According to MS1, ZrMoWO$_{8}$ (Cm) has a volume of 17.0 Å^3/atom.